At the RPA+ on HSE06's orbitals level, Sb diffusing interstitially in SiC (4H, charge state +3) (remark: this method missed its lab check) shows a migration barrier (within the (0 0 1) plane) of 3.81 eV.
At the DFT-r2SCAN level, Ni migration by the interstitial mechanism in Al2O3 (θ-phase, charge +2, unpaired electrons: 2) (remark: this method missed its lab check) shows a migration barrier (along [0 1 0]) of 0.58 eV.
According to DFT-HSE06, N diffusing interstitially in HfO₂ [P2₁/c] (monoclinic, charge state +3) has a migration barrier (within the (1 0 0) plane) of 1.56 eV.